DFT results

According to HSE06 on r2SCAN geometries, a Ga atom (bonded to 4 O at 1.86 to 1.88 Å) in amorphous InGaZnO4 of low density (5.53 g/cm³) (defect-free, quenched sample 2) (remark: such values missed their lab check; a learned potential made the glass) has a ⁷¹Ga quadrupolar coupling constant C_Q of -16.3 MHz.